Calculated properties

Crystal; Case; Theory; Remark; Result
bilayer of GaSe-type Ga2SSe (S-Ga-Ga-Se from the bottom) on SnS2 sliding from AbC AbbA to AbC BccB stacking; sites labeled bottom to top, uppercase for anions and lowercase for cations, strained to the same lattice parameter; DFT (LDA); not checked against measurements; "unit cell length a 3.620 Å; electrostatic potential step change (top − bottom, in vacuum) 7.7 mV; 2D ferroelectric polarization (half the magnitude of the out-of-plane dipole change per area on switching) 0.034 pC/m; sliding barrier out of AbC AbbA stacking 18.68 meV per unit cell; ΔE/A for sliding out of AbC AbbA stacking 1.647 meV/Å^2; sliding energy barrier per cell from AbC BccB stacking 15.94 meV per unit cell"
a bilayer of HfSSe (S-Hf-Se from the bottom) on HfS2 sliding from AbC AbC to AbC BcA stacking; sites lettered from the bottom, anions in capitals, strained to a common lattice; rev-vdW-DF2; not checked against measurements; "unit cell length a 3.645 Å; electrostatic potential step change (top − bottom, in vacuum) -5.2 mV; 2D ferroelectric polarization (half the magnitude of the out-of-plane dipole change per area on switching) 0.023 pC/m"
a 6-layer stack of MoS2 in AbA BcB CaC BcB AbA BcB stacking; sites lettered from the bottom, anions in capitals; optB86b-vdW; not checked against measurements; "in-plane lattice parameter a constrained to the monolayer value 3.161 Å; potential step ΔV (upper minus lower vacuum) -59.1 mV; OOP 2D polarization (positive when pointing up) -0.523 pC/m"